We ran PBEsol on rescaled r²SCAN geometries on the bound vacancy–argon pair in Ir (Fm3̄m) (Ar coordinated by 12 Ir) (remark: not checked against measurements; the small cell strains the interstitial, raising its energy) and found that its binding energy of interstitial Ar to the vacancy (positive if they attract, without zero-point energy) is 9.10 eV and its binding energy of interstitial Ar to the vacancy (positive if they attract, with zero-point energy from r2SCAN) is 9.14 eV.
We ran r²SCAN+rVV10 on rescaled r²SCAN geometries on Ar bound to the Ti vacancy in Ti₂AlC (P6₃/mmc) (5 Ti and 7 Al neighbouring Ar, after migration of one Al from its own sublattice to that of Ti) (remark: not checked against measurements; the lone vacancy reconstructs, with one Al atom moved from its own site to a site of Ti) and found that its binding energy of interstitial Ar to the vacancy (positive if they attract, without zero-point energy) is 3.89 eV and its binding energy of interstitial Ar to the vacancy (positive if they attract, with zero-point energy from r2SCAN) is 3.90 eV.
When Ar bound to the Au vacancy in AuAl₂ (Fm3̄m) (Ar coordinated by 8 Al) is calculated with r²SCAN+rVV10 on rescaled r²SCAN geometries (remark: not checked against measurements), the binding energy of interstitial Ar to the vacancy (positive if they attract, without zero-point energy) is 2.42 eV and the binding energy of interstitial Ar to the vacancy (positive if they attract, with zero-point energy from r2SCAN) is 2.43 eV.